First-principles data

Q: What does PBE+D3(BJ) give for a 2D form of TiAsCl (P3m1) (1 ML)?
A: The mean nearest-neighbour distance is 2.509 Å, the vertical height h between the lowest and highest atoms is 3.070 Å and the cell parameter a is 3.468 Å.

Task: estimate the DFT (PBEsol) result for ordered Mg₀.₂₅Zn₀.₇₅O (112̄0) (P3m1) (t_film = 8.1 Å).
Answer: mean nearest-neighbour distance 1.922 Å, height difference between the highest and lowest nuclei in the film 6.550 Å and closest atom–atom distance 1.857 Å